Compound, Symmetry, Case, Method, C_Q(⁶⁹Ga) [MHz], net spin within the atom's Voronoi cell [electrons]
InGaZnO4, P2/m, "aluminum atom occupying a gallium lattice site paired with a nitrogen atom occupying an oxygen lattice site, Ga and Zn ordered in rows, charge +2, spin 1/2, on the O site with 2 Ga and 2 Zn at a mean 1.99 Å, about Cs symmetry, nucleus: Ga with 5 O at 1.87 to 2.17 Å, 4.23 Å from the atom with the most spin, mean of 2 alike", r²SCAN on HSE06 geometries, -9.80, 0.000